Computed values

Q: What does PBEsol give for a two-dimensional (2D) nanosheet of SnGeBi$_{4}$S$_{8}$?
A: The ionization energy is 5.84 eV.

Q: What does r2SCAN give for a two-dimensional (2D) nanosheet of WSSe (remark: doubtful)?
A: The ionization energy is 5.29 eV.

Q: What does HSEsol give for a two-dimensional (2D) nanosheet of Cu$_{2}$WS$_{4}$?
A: The ionization energy is 6.51 eV.

Task: estimate the LDA result for a two-dimensional (2D) nanosheet of Bi$_{2}$S$_{3}$ (biaxial strain ε$_{∥}$ = +1%).
Answer: ionization energy 6.54 eV